Simulation summary

silicon (Si) (space group Fd-3m), H_i at the Lomer dislocation, Burgers vector 1/2⟨110⟩, line along ⟨110⟩, glide plane (001), core structure: 5/7 ring, one defect per 15.4 Å of line by dielectric-dependent r²SCAN hybrid on r²SCAN geometries (remark: the same calculation in r2SCAN missed its lab check; the crystal between the cell's cores is strongly sheared) => dislocation binding energy with the Fermi level at the middle of the band gap, positive if attractive, defect charge +1 in the bulk and 0 at the dislocation core 0.83 eV
silicon carbide (SiC) (space group P63mc), Ti_Si at a 30° Si-core Shockley partial on the (0001) basal plane, 4H polytype, Burgers vector 1/3⟨1-100⟩, line along ⟨11-20⟩, glide plane (0001), core structure: glide set, with its core atoms paired along the line, one defect per 12.3 Å of line by r2SCAN (remark: this method missed its lab check in Si) => segregation energy to the dislocation for charge state 0, sign chosen so that positive means attraction 0.63 eV
gallium arsenide (GaAs) (space group F-43m), As_Ga substitutional defect at a 30° Shockley partial with Ga core, Burgers vector 1/6⟨112⟩, line along ⟨110⟩, glide plane (111), core structure: glide set, with its core atoms paired along the line, one defect per 16.0 Å of line by r2SCAN (remark: this method missed its lab check in Si) => segregation energy to the dislocation for charge state 0, sign chosen so that positive means attraction 1.00 eV
copper (Cu) (space group Fm-3m), substitutional Re (Cu site) at the 1/2⟨110⟩ dislocation of edge character, slip vector 1/2⟨110⟩ on (111), line sense along ⟨112⟩, one defect per 8.7 Å of dislocation length by r²SCAN on PBEsol geometries (remark: this method missed its lab check) => binding energy to the dislocation (positive = attractive) 0.11 eV
germanium (Ge) (space group Fd-3m), Ga_Ge at the perfect screw dislocation, Burgers vector 1/2⟨110⟩, line along ⟨110⟩, core structure: glide set, reconstructed with a double period, one defect per 16.1 Å of line by HSE06 on r²SCAN geometries (remark: the same calculation in r2SCAN missed its lab check in Si; an electronic state is unsure) => segregation energy to the dislocation for charge state -1, sign chosen so that positive means attraction 0.16 eV
molybdenum (Mo) (space group Im-3m), H interstitial at the 1/2⟨111⟩ 71° mixed dislocation, slip vector 1/2⟨111⟩ on (110), line sense along ⟨111⟩, one defect per 8.1 Å of dislocation length by RPBE on PBEsol geometries (remark: the same calculation in r2SCAN missed its lab check in other metals) => binding energy to the dislocation (positive = attractive) 0.66 eV
GaN (space group P63mc), interstitial Mg at the threading edge (a-type) dislocation, Burgers vector 1/3⟨11-20⟩, line along [0001], glide plane (1-100), core structure: 8 ring, one defect per 10.4 Å of line by HSE06 on r²SCAN geometries (remark: the same calculation in r2SCAN missed its lab check in Si; the clean core has a lower form, which was corrected for; the core shifts or is rebuilt, so it depends on the defects' spacing) => defect–dislocation interaction energy, attraction counted as positive, Fermi energy 0.65 eV above the valence band edge 3.83 eV, defect–dislocation interaction energy, attraction counted as positive, Fermi energy 2.84 eV above the valence band edge 7.40 eV